Calculated properties

LAK with a full core hole on r2SCAN geometries run on low-density a-InGaZnO4 model with ρ = 5.24 g·cm⁻³, O atom (neighbours Ga at 1.86 Å (which has 4 O), Ga at 1.87 Å (4 O), In at 2.23 Å (5 O)), non-defective cell, melt-quench realization 3, spectrum broadened by 1 eV, photon energies calibrated using the experimental ZnO peak (remark: not checked against measurements; a learned potential made the glass) finished: peak cross-section of the O K-edge absorption (1st of 2 peaks) = 1.11 Mb, peak cross-section of the O K-edge absorption (2nd of 2 peaks) = 1.20 Mb